Computed values

We ran DFT-r2SCAN on Pd on Ir's site at the intrinsic stacking fault on (111) in Ir (Fm-3m) (remark: this method missed its lab check) and found that its change in fault energy per 1% of sites, estimated for a dilute random solid solution is -5.9 mJ/m².
When Cd replacing Rh at the coherent twin interface with (111) twin plane in Rh (Fm-3m) is calculated with DFT-r2SCAN (remark: this method missed its lab check), the change in fault energy per 1% of sites, estimated for a dilute random solid solution is -2.9 mJ/m².
When Si_Cu at the ESF on the (111) plane in Cu (Fm-3m) is calculated with DFT-r2SCAN (remark: this method missed its lab check), the change in fault energy per 1% of sites, estimated for a dilute random solid solution is -10.5 mJ/m².
When Re solute atom at an Ru lattice site near the I2 SF on (0001) of Ru (P63/mmc) is calculated with DFT-r2SCAN (remark: this method missed its lab check; the reference site may not be converged), the change in fault energy per 1% of sites, estimated for a dilute random solid solution is 0.1 mJ/m².
When Al replacing Pt at the coherent twin interface with (111) twin plane in Pt (Fm-3m) is calculated with DFT-r2SCAN (remark: this method missed its lab check), the change in fault energy per 1% of sites, estimated for a dilute random solid solution is -1.5 mJ/m².
When P solute atom at an Hf lattice site near the I2 SF on (0001) of Hf (P63/mmc) is calculated with DFT-r2SCAN (remark: this method missed its lab check), the change in fault energy per 1% of sites, estimated for a dilute random solid solution is -26.1 mJ/m².
We ran r2SCAN (VASP) on Si_Ag at the ISF on the (111) plane in Ag (Fm-3m) (remark: this method missed its lab check) and found that its change in fault energy per 1% of sites, estimated for a dilute random solid solution is -2.0 mJ/m².
When Pb replacing Ge at the coherent twin interface with (111) twin plane in Ge (Fd-3m) (in the q = 0 charge state) is calculated with r2SCAN (VASP) (remark: not checked against measurements; no larger than its uncertainty), the change in fault energy per 1% of sites, estimated for a dilute random solid solution is -0.2 mJ/m².
When Al solute atom at an Zr lattice site near the I2 SF on (0001) of Zr (P63/mmc) is calculated with DFT-r2SCAN (remark: this method missed its lab check), the change in fault energy per 1% of sites, estimated for a dilute random solid solution is -14.4 mJ/m².
We ran DFT-r2SCAN on Co replacing Au at the coherent twin interface with (111) twin plane in Au (Fm-3m) (remark: this method missed its lab check; an electronic state is unsure) and found that its change in fault energy per 1% of sites, estimated for a dilute random solid solution is 1.2 mJ/m².
When B on Ga's site at the extrinsic stacking fault on (111) in GaAs (F-43m) (charge 0) is calculated with r2SCAN (VASP) (remark: not checked against measurements; no larger than its uncertainty), the change in the fault energy per 1% of sites (of the Ga sites, estimated for a dilute random solution) is 0.0 mJ/m².
We ran r2SCAN (VASP) on Ca on Al's site at the coherent twin boundary on (111) in Al (Fm-3m) (remark: this method missed its lab check; the reference site may not be converged) and found that its change in fault energy per 1% of sites, estimated for a dilute random solid solution is -5.6 mJ/m².
When Zr solute atom at an Os lattice site near the I2 SF on (0001) of Os (P63/mmc) is calculated with DFT-r2SCAN (remark: this method missed its lab check), the change in fault energy per 1% of sites, estimated for a dilute random solid solution is -32.6 mJ/m².
When Ge solute atom at an Re lattice site near the I2 SF on (0001) of Re (P63/mmc) is calculated with DFT-r2SCAN (remark: this method missed its lab check; the reference site may not be converged), the change in fault energy per 1% of sites, estimated for a dilute random solid solution is 22.0 mJ/m².